compound, system, theory, remark, "in-plane stress along the cell's 7.29 Å edge (of the equally strained bulk crystal, positive if tensile) [GPa]", "in-plane stress perpendicular to the cell's 7.29 Å edge (of the equally strained bulk crystal, positive if tensile) [GPa]", in-plane shear stress magnitude along the cell's 7.29 Å edge (of the equally strained bulk crystal) [GPa], surface stress along the cell's 7.29 Å edge (positive if tensile) [N/m], surface stress perpendicular to the cell's 7.29 Å edge (positive if tensile) [N/m], magnitude of the shear surface stress along the cell's 7.29 Å edge [N/m]
"substrate-free Hf0.5Zr0.5O2 film 5 cation layers thick, cut parallel to the (111) plane of the non-polar Pbcn crystal", "indexed on a 4.9 × 5.7 × 5.2 Å cell, Hf and Zr in alternate planes, at +1.5% biaxial strain, bare", r2SCAN+rVV10, not checked against measurements, 5.10, 3.96, 0.68, 1.15, 1.11, 0.54